Compound & Space group & System & Functional & Remark & Theoretical band gap [eV] \\
\hline
Sr2Ca3Bi2O2 & P-4m2 & - & HSE06 & - & 1.34 \\
HfTaSi(1 0 0) slab & P4/nmm & slab thickness = 5.7 Å & PBEsol & - & 0.00 \\
RhSbSe4 & C2/m & 2D form, 4L & HISS+SOC & - & 1.06 \\
RuSeTe(1 0 0) slab & P2_1/c & slab thickness = 12.3 Å & r²SCAN & - & 0.69 \\
Mg4PdBi & - & (001)-oriented slab, about 10 Å thick, orientation given in the ordered crystal's axes, with cadmium in place of the outermost magnesium & HSE06 & - & 0.00 \\
Ba2Sr4Bi3O2(1 0 0) slab & I4/mmm & slab thickness = 7.6 Å & r²SCAN & - & 0.00 \\
BaSr2CrF8 & P-1 & - & MS1 & - & 2.89 \\
Ir4YBiO12 & C2/m & - & HISS & doubtful: this method may have relaxed the cell to another structure than the given one & 0.26 \\
Ti4MoBi(1 1 0) slab & C2/m & slab thickness = 12.9 Å & HSE06 & - & 0.00 \\
NbNi2(0 0 1) slab & I4/mmm & slab thickness = 3.9 Å & PBEsol+DMFT & - & 0.00 \\
Sc2Ru3Al(1 0 0) slab & Cmmm & slab thickness = 6.5 Å & HSE06 & - & 0.00 \\
SrY2Ni4Ga2(1 1 0) slab & C2/m & slab thickness = 7.6 Å & HSE06 & - & 0.00 \\